Computed values

Sn2Ge2S3Se4Te (P3m1, #156) ((4+4) SL) was studied in LDA (remark: doubtful: it includes the strain energy of another functional's geometry), where its heat of formation equals -0.2 eV per atom. Within PW91, hafnium orthosilicate (P21/c, #14) (remark: doubtful: it includes the strain energy of another functional's geometry) is found to have a heat of formation of -3.0 eV per atom. Measurements on HfSiO4 (hafnon (zircon structure), I41/amd) find a formation enthalpy of -2050.6 kJ/mol (298 K, drop solution calorimetry). Within PET-OMat-S (machine-learned potential), TiVGe2 (titanium vanadium germanide) (Immm, #71) is found to have a heat of formation of -0.3 eV per atom. Pt3SnPbTeS (R3m) (1 + 1 superlattice) was studied in GGA-PBE, where its heat of formation equals -0.3 eV per atom.